With r²SCAN+rVV10, we obtain for the 8-formula-unit BaTiO<sub>3</sub> perovskite supercell with 3 La substituted for Ba and 3 Al for Ti (one quasi-random cell, stress-free, space group Cm) (remark: not checked against measurements) an average distance from Ba to its bonded neighbors of 2.802 angstrom, a min. Ba bond length of 2.724 angstrom, an effective number of nearest neighbors around Ba of 11.9, a maximum displacement of barium atoms from their ideal sites of 0.07 angstrom, an average distance from La to its bonded neighbors of 2.692 angstrom and a min. La bond length of 2.535 angstrom.